Calculated properties

CsTlTe in F-43m; PBE; formation energy -0.60 eV/atom
ordered MgTe0.25Se0.5S0.25 in I-42m; r2SCAN+rVV10; formation energy -1.38 eV/atom
Hf2Ti4ZnAl in I4/mmm; r2SCAN; formation energy -0.17 eV/atom
Li2Mn2Hg13O3 in P2/m; r2SCAN; formation energy -0.65 eV/atom